Simulation summary

Q: What does HISS+SOC give for CaRh<sub>3</sub>Ga<sub>2</sub> [P6/mmm] (on the lattice of LaRh3Ga2) (remark: doubtful)?
A: The electronic density of states near the Fermi level (within about 0.2 eV) is 0.315 states/eV per atom.

Task: estimate the DFT-PBEsol result for SnFe<sub>3</sub>Ge<sub>2</sub> [P6/mmm] (-1.5% uniaxial strain along [11-20]).
Answer: electronic density of states near the Fermi level (within about 0.2 eV) 1.034 states/eV per atom, near-E<sub>F</sub> spin polarization -65.74 %, maximum local spin moment 1.277 Bohr magnetons, strain energy per atom 1.956 meV per atom and uniaxial tensile stress (negative in compression) -2.922 GPa